Formula  Space group  Case  Theory  Remark  Result
monoclinic HfO2  P21/c  Ca on Hf's site next to Sr on Hf's site  PBE0  the host may rearrange around Ca_Hf–Sr_Hf(0); the host may rearrange around Ca_Hf(0); the host may rearrange around Sr_Hf(0)  E_b (positive means attraction) for (Ca_Hf-Sr_Hf)^{×} from Ca_Hf^{×} + Sr_Hf^{×} 0.61 eV
monoclinic zirconium dioxide  -  complex of germanium on the zirconium site and lanthanum on the zirconium site (Ge_Zr–La_Zr)  PBE0  -  E_b (positive means attraction) for (Ge_Zr-La_Zr)^{×} from Ge_Zr^{×} + La_Zr^{×} 0.98 eV; E_b (positive means attraction) for (Ge_Zr-La_Zr)′ from Ge_Zr^{×} + La_Zr′ 0.59 eV; E_b (positive means attraction) for (Ge_Zr-La_Zr)′′′ from Ge_Zr′′ + La_Zr′ -0.14 eV